Computed values

Calculations on Ga7AlSb2As6 [#146] with GFN1-xTB (tight binding) yield a shear modulus (Hill average) of 30.12 GPa, a Young's modulus (Hill average) of 76.65 GPa, an elastic constant C11 of 91.77 GPa, an elastic constant C12 of 33.04 GPa, an elastic constant C13 of 37.77 GPa and an elastic constant C33 of 106.3 GPa.